Formula & Symmetry & System & Theory & Remark & DOS near E$_{F}$ (about ±0.4 eV) [states/eV per atom] \\
\hline
Ga5P2Bi3 & Imm2 & Si substituting for Ga (next to 4 Bi), 20% Si & PBE & - & 0.271 \\
ThCoSi$_{3}$ (thorium cobalt silicide) & I4mm & Ga$_{\mathrm{Si}}$ center (5-fold site), 1/15 substitution & vdW-DF-cx & - & 0.396 \\
TaWTe$_{4}$ (tantalum tungsten telluride) & P-6m2 & Br$_{\mathrm{Te}}$ center (next to 3 W), doped with 25% bromine and biaxially strained by -3% in the (0001) plane & LDA & doubtful & 0.873 \\
HfTaNbC$_{3}$ (hafnium tantalum niobium carbide) & Imm2 & V$_{\mathrm{Nb}}^{0}$ center, supercell size: 30 atoms & PBEsol & - & 0.260 \\